Calculated properties

Calculations on rutile titanium dioxide ((001) biaxial strain, ε = +2.25%) with GFN1-xTB (tight binding) yield a lowest zone-centre optic mode frequency (negative when imaginary) of -172.1 1/cm. Calculations on KLaTi2O6 [P4/mmm] (on the lattice of KLaHf2O6) with hybrid DFT (HSE06) yield a calculated minimum direct band gap of 3.207 eV.